## tetragonal Ti₃IrO in I4/mcm, Fe(Ir) center, on 1 of 8 sublattice sites
r²SCAN results
a-axis length: 5.667 Å
unit-cell parameter c: 8.318 Å
average distance from the dopant site to its 8 nearest neighbors: 2.622 Å
lattice volume change on a per-atom basis: -0.593 %

## tetragonal Cs₂PdH₄ in P4₂/mnm
r²SCAN results
a-axis length: 6.201 Å
unit-cell parameter c: 8.917 Å
mass density: 3.645 g/cm3
average distance from each atom to its closest neighbor: 2.079 Å
average bond length from Cs to its 8 closest atoms: 3.164 Å

## tetragonal Ti₂NiB₂ in P4/mbm, Pd(Ni) center, on 1 of 8 sublattice sites
r²SCAN results
a-axis length: 5.536 Å
unit-cell parameter c: 3.415 Å
average distance from the dopant site to its 4 nearest neighbors: 2.278 Å
lattice volume change on a per-atom basis: 1.164 %

## monoclinic ordered Zr₀.₅Ti₀.₅S₂ in C2/m, As(S) center (next to 2 Ti and 1 Zr), on 1 of 24 sublattice sites
r2SCAN+D3(BJ) results
a-axis length: 12.98 Å
lattice parameter b: 3.555 Å
unit-cell parameter c: 6.152 Å
average distance from the dopant site to its 3 nearest neighbors: 2.603 Å
lattice volume change on a per-atom basis: -0.855 %